According to r²SCAN + a Boltzmann size-effect model, L12 LuGa₃ (Fuchs–Sondheimer p = 0, no grain-boundary scattering, averaged over orientations) (remark: not checked against measurements; its bulk resistivity comes from a calculation that missed its lab check) has a resistivity of a 5 nm wide square wire at 295 K of 30.7 micro-ohm cm, a resistivity of a 10 nm wide square wire at 295 K of 21.4 micro-ohm cm, a resistivity of a 20 nm wide square wire at 295 K of 16.8 micro-ohm cm and a resistivity of a 50 nm wide square wire at 295 K of 14.1 micro-ohm cm.

At the RPBE + a Boltzmann size-effect model level, LuRh₃B₂ (space group No. 191) (Fuchs–Sondheimer p = 0, no grain-boundary scattering, averaged over orientations) (remark: not checked against measurements; its bulk resistivity comes from a calculation that missed its lab check) shows a resistivity of a 5 nm wide square wire at 295 K of 130 micro-ohm cm, a resistivity of a 10 nm wide square wire at 295 K of 98.8 micro-ohm cm, a resistivity of a 20 nm wide square wire at 295 K of 83.2 micro-ohm cm and a resistivity of a 50 nm wide square wire at 295 K of 74.4 micro-ohm cm.

According to RPBE + a Boltzmann size-effect model, HfNi₂Si₂ (space group No. 139) (Fuchs–Sondheimer p = 0, no grain-boundary scattering, averaged over orientations) (remark: not checked against measurements; its bulk resistivity comes from a calculation that missed its lab check) has a resistivity of a 5 nm wide square wire at 295 K of 35.4 micro-ohm cm, a resistivity of a 10 nm wide square wire at 295 K of 24.6 micro-ohm cm, a resistivity of a 20 nm wide square wire at 295 K of 19.2 micro-ohm cm and a resistivity of a 50 nm wide square wire at 295 K of 16.1 micro-ohm cm.

At the r²SCAN + a Boltzmann size-effect model level, titanium tin carbide MAX phase ((11-20) surface orientation, in-plane transport direction orthogonal to [1-100], no grain boundaries, purely diffuse surface scattering) (remark: not checked against measurements; its bulk resistivity comes from a calculation that missed its lab check) shows a resistivity of a 5 nm wide square wire at 295 K of 52.8 micro-ohm cm, a resistivity of a 10 nm wide square wire at 295 K of 41.9 micro-ohm cm and a resistivity of a 20 nm wide square wire at 295 K of 35.2 micro-ohm cm.

At the r²SCAN + a Boltzmann size-effect model level, MgCu4In (space group F-43m) ((111) top surface, current in that plane and perpendicular to [10-1], single crystal with fully diffuse surfaces) (remark: not checked against measurements; its bulk resistivity comes from a calculation that missed its lab check) shows a resistivity of a 5 nm wide square wire at 295 K of 27.6 micro-ohm cm, a resistivity of a 10 nm wide square wire at 295 K of 18.0 micro-ohm cm and a resistivity of a 20 nm wide square wire at 295 K of 13.2 micro-ohm cm.

At the r²SCAN + a Boltzmann size-effect model level, CaZn2Al2 (space group I4/mmm) ((100) top surface, current along [010], single crystal with fully diffuse surfaces) (remark: not checked against measurements; its bulk resistivity comes from a calculation that missed its lab check) shows a resistivity of a 5 nm wide square wire at 295 K of 28.8 micro-ohm cm, a resistivity of a 10 nm wide square wire at 295 K of 18.2 micro-ohm cm and a resistivity of a 20 nm wide square wire at 295 K of 12.8 micro-ohm cm.

According to r²SCAN + a Boltzmann size-effect model, CaNi₂Si (space group No. 194) ((11-20) surface orientation, in-plane transport direction orthogonal to [1-100], no grain boundaries, purely diffuse surface scattering) (remark: not checked against measurements; its bulk resistivity comes from a calculation that missed its lab check) has a resistivity of a 5 nm wide square wire at 295 K of 161 micro-ohm cm, a resistivity of a 10 nm wide square wire at 295 K of 98.2 micro-ohm cm and a resistivity of a 20 nm wide square wire at 295 K of 67.1 micro-ohm cm.

According to r²SCAN + SOC + a Boltzmann size-effect model, hexagonal WC (space group P-6m2) (averaged over orientations, single crystal with fully diffuse surfaces) (remark: not checked against measurements; its bulk resistivity comes from a calculation that missed its lab check) has a resistivity of a 5 nm wide square wire at 295 K of 78.9 micro-ohm cm, a resistivity of a 10 nm wide square wire at 295 K of 47.4 micro-ohm cm, a resistivity of a 20 nm wide square wire at 295 K of 31.2 micro-ohm cm and a resistivity of a 50 nm wide square wire at 295 K of 21.3 micro-ohm cm.

According to r²SCAN + SOC + a Boltzmann size-effect model, A15 trimolybdenum silicide (Fuchs–Sondheimer p = 0, no grain-boundary scattering, averaged over orientations) (remark: not checked against measurements; its bulk resistivity comes from a calculation that missed its lab check) has a resistivity of a 5 nm wide square wire at 295 K of 31.8 micro-ohm cm, a resistivity of a 10 nm wide square wire at 295 K of 22.2 micro-ohm cm, a resistivity of a 20 nm wide square wire at 295 K of 17.5 micro-ohm cm and a resistivity of a 50 nm wide square wire at 295 K of 14.8 micro-ohm cm.

According to r²SCAN + a Boltzmann size-effect model, CrB-type HfAl ((110) surface orientation, [001] transport direction, no grain boundaries, purely diffuse surface scattering) (remark: not checked against measurements; its bulk resistivity comes from a calculation that missed its lab check) has a resistivity of a 5 nm wide square wire at 295 K of 63.3 micro-ohm cm, a resistivity of a 10 nm wide square wire at 295 K of 50.5 micro-ohm cm and a resistivity of a 20 nm wide square wire at 295 K of 43.5 micro-ohm cm.

According to r²SCAN + a Boltzmann size-effect model, V₃B₂ (space group No. 127) ((001) surface orientation, [100] transport direction, no grain boundaries, purely diffuse surface scattering) (remark: not checked against measurements; its bulk resistivity comes from a calculation that missed its lab check) has a resistivity of a 5 nm wide square wire at 295 K of 57.3 micro-ohm cm, a resistivity of a 10 nm wide square wire at 295 K of 34.3 micro-ohm cm and a resistivity of a 20 nm wide square wire at 295 K of 22.6 micro-ohm cm.

At the r²SCAN + a Boltzmann size-effect model level, C16 copper dialuminide ((110) surface orientation, in-plane transport direction orthogonal to [001], no grain boundaries, purely diffuse surface scattering) (remark: not checked against measurements; its bulk resistivity comes from a calculation that missed its lab check) shows a resistivity of a 5 nm wide square wire at 295 K of 25.4 micro-ohm cm, a resistivity of a 10 nm wide square wire at 295 K of 15.4 micro-ohm cm and a resistivity of a 20 nm wide square wire at 295 K of 10.3 micro-ohm cm.

At the r²SCAN + a Boltzmann size-effect model level, rock salt tantalum(IV) carbide ((110) surface orientation, [1-10] transport direction, no grain boundaries, purely diffuse surface scattering) (remark: not checked against measurements; its bulk resistivity comes from a calculation that missed its lab check; the phonons aren't converged) shows a resistivity of a 5 nm wide square wire at 295 K of 34.6 micro-ohm cm, a resistivity of a 10 nm wide square wire at 295 K of 27.3 micro-ohm cm and a resistivity of a 20 nm wide square wire at 295 K of 23.9 micro-ohm cm.

At the r²SCAN + a Boltzmann size-effect model level, beta′-AgZn (space group Pm-3m) ((111) top surface, current in that plane and perpendicular to [10-1], single crystal with fully diffuse surfaces) (remark: not checked against measurements; its bulk resistivity comes from a calculation that missed its lab check) shows a resistivity of a 5 nm wide square wire at 295 K of 20.1 micro-ohm cm, a resistivity of a 10 nm wide square wire at 295 K of 12.8 micro-ohm cm and a resistivity of a 20 nm wide square wire at 295 K of 9.05 micro-ohm cm.

According to r²SCAN + a Boltzmann size-effect model, YPd (space group No. 63) ((110) surface orientation, [001] transport direction, no grain boundaries, purely diffuse surface scattering) (remark: not checked against measurements; its bulk resistivity comes from a calculation that missed its lab check) has a resistivity of a 5 nm wide square wire at 295 K of 24.0 micro-ohm cm, a resistivity of a 10 nm wide square wire at 295 K of 17.3 micro-ohm cm and a resistivity of a 20 nm wide square wire at 295 K of 13.9 micro-ohm cm.

At the r²SCAN + a Boltzmann size-effect model level, Cu₂Cd Laves phase (space group No. 194) ((10-11) surface orientation, [-12-10] transport direction, no grain boundaries, purely diffuse surface scattering) (remark: not checked against measurements; its bulk resistivity comes from a calculation that missed its lab check) shows a resistivity of a 5 nm wide square wire at 295 K of 18.5 micro-ohm cm, a resistivity of a 10 nm wide square wire at 295 K of 12.8 micro-ohm cm and a resistivity of a 20 nm wide square wire at 295 K of 9.65 micro-ohm cm.